Calculated properties

Within DFT-HSE06, a Ga vacancy near the SiO2/GaN(1-100) interface (6.2 Å into the GaN from interface 2, at a site bonded to 4 N) (remark: one site in one model; the defect moves or rebonds away from this site; this method missed its lab check; includes rebonding) is found to have a vertical level above valence band of GaN (charge +3 to +2) of 1.94 eV, a relaxation energy after the vertical transition (charge +3 to +2) of 1.32 eV, a vertical level above valence band of GaN (charge +2 to +3) of -0.36 eV, a relaxation energy after the vertical transition (charge +2 to +3) of 0.97 eV and a mass-weighted displacement ΔQ between the charge states (+3/+2) of 13.0 amu^½ Å.